gaseous TeI4, name: tellurium tetraiodide by binary-encounter-Bethe (BEB) theory on Hartree-Fock orbitals with an ωB97M-V threshold (remark: not checked against measurements) -> ⟨σ$_{ion}$ v⟩ for Maxwellian electrons at kT_e = 2 eV 1.6e-15 m³/s, ⟨σ$_{ion}$ v⟩ for Maxwellian electrons at kT_e = 3 eV 1.1e-14 m³/s, ⟨σ$_{ion}$ v⟩ for Maxwellian electrons at kT_e = 5 eV 5.7e-14 m³/s, ⟨σ$_{ion}$ v⟩ for Maxwellian electrons at kT_e = 10 eV 2.4e-13 m³/s
gaseous SnCl2(OMe2), name: dichloro(dimethyl ether)tin by binary-encounter-Bethe (BEB) theory on Hartree-Fock orbitals with an ωB97M-V threshold (remark: not checked against measurements) -> ⟨σ$_{ion}$ v⟩ for Maxwellian electrons at kT_e = 2 eV 4.7e-16 m³/s, ⟨σ$_{ion}$ v⟩ for Maxwellian electrons at kT_e = 3 eV 3.7e-15 m³/s, ⟨σ$_{ion}$ v⟩ for Maxwellian electrons at kT_e = 5 eV 2.4e-14 m³/s, ⟨σ$_{ion}$ v⟩ for Maxwellian electrons at kT_e = 10 eV 1.2e-13 m³/s
gaseous As(CF3)2, name: bis(trifluoromethyl)arsenic by binary-encounter-Bethe (BEB) theory on Hartree-Fock orbitals with an ωB97M-V threshold (remark: not checked against measurements) -> ⟨σ$_{ion}$ v⟩ for Maxwellian electrons at kT_e = 2 eV 1e-16 m³/s, ⟨σ$_{ion}$ v⟩ for Maxwellian electrons at kT_e = 3 eV 9.3e-16 m³/s, ⟨σ$_{ion}$ v⟩ for Maxwellian electrons at kT_e = 5 eV 7.2e-15 m³/s, ⟨σ$_{ion}$ v⟩ for Maxwellian electrons at kT_e = 10 eV 4.8e-14 m³/s
gaseous LaEtCl2, name: dichloro(ethyl)lanthanum by binary-encounter-Bethe (BEB) theory on Hartree-Fock orbitals with an ωB97M-V threshold (remark: not checked against measurements; Hartree-Fock's electronic state may differ from DFT's) -> ⟨σ$_{ion}$ v⟩ for Maxwellian electrons at kT_e = 2 eV 5.6e-16 m³/s, ⟨σ$_{ion}$ v⟩ for Maxwellian electrons at kT_e = 3 eV 4.2e-15 m³/s, ⟨σ$_{ion}$ v⟩ for Maxwellian electrons at kT_e = 5 eV 2.6e-14 m³/s, ⟨σ$_{ion}$ v⟩ for Maxwellian electrons at kT_e = 10 eV 1.3e-13 m³/s
gaseous GeH3(NHMe), name: (methylamino)germane by binary-encounter-Bethe (BEB) theory on Hartree-Fock orbitals with an ωB97M-V threshold (remark: not checked against measurements) -> ⟨σ$_{ion}$ v⟩ for Maxwellian electrons at kT_e = 2 eV 2.8e-16 m³/s, ⟨σ$_{ion}$ v⟩ for Maxwellian electrons at kT_e = 3 eV 2.1e-15 m³/s, ⟨σ$_{ion}$ v⟩ for Maxwellian electrons at kT_e = 5 eV 1.3e-14 m³/s, ⟨σ$_{ion}$ v⟩ for Maxwellian electrons at kT_e = 10 eV 6.9e-14 m³/s
gaseous RuCpEt(CO)2, name: dicarbonyl(cyclopentadienyl)(ethyl)ruthenium by binary-encounter-Bethe (BEB) theory on Hartree-Fock orbitals with an ωB97M-V threshold (remark: not checked against measurements; Hartree-Fock's electronic state may differ from DFT's) -> ⟨σ$_{ion}$ v⟩ for Maxwellian electrons at kT_e = 2 eV 7.6e-16 m³/s, ⟨σ$_{ion}$ v⟩ for Maxwellian electrons at kT_e = 3 eV 5.3e-15 m³/s, ⟨σ$_{ion}$ v⟩ for Maxwellian electrons at kT_e = 5 eV 3.2e-14 m³/s, ⟨σ$_{ion}$ v⟩ for Maxwellian electrons at kT_e = 10 eV 1.7e-13 m³/s
gaseous TaMe2, name: dimethyltantalum by binary-encounter-Bethe (BEB) theory on Hartree-Fock orbitals with an ωB97M-V threshold (remark: not checked against measurements; Hartree-Fock's electronic state may differ from DFT's) -> ⟨σ$_{ion}$ v⟩ for Maxwellian electrons at kT_e = 2 eV 1.3e-15 m³/s, ⟨σ$_{ion}$ v⟩ for Maxwellian electrons at kT_e = 3 eV 6.3e-15 m³/s, ⟨σ$_{ion}$ v⟩ for Maxwellian electrons at kT_e = 5 eV 2.8e-14 m³/s, ⟨σ$_{ion}$ v⟩ for Maxwellian electrons at kT_e = 10 eV 1.1e-13 m³/s
gaseous O2CH, name: the neutral radical of the formato ligand by binary-encounter-Bethe (BEB) theory on Hartree-Fock orbitals with an ωB97M-V threshold (remark: not checked against measurements; its ionization threshold is unsure) -> ⟨σ$_{ion}$ v⟩ for Maxwellian electrons at kT_e = 2 eV 3e-17 m³/s, ⟨σ$_{ion}$ v⟩ for Maxwellian electrons at kT_e = 3 eV 3.4e-16 m³/s, ⟨σ$_{ion}$ v⟩ for Maxwellian electrons at kT_e = 5 eV 3e-15 m³/s, ⟨σ$_{ion}$ v⟩ for Maxwellian electrons at kT_e = 10 eV 2e-14 m³/s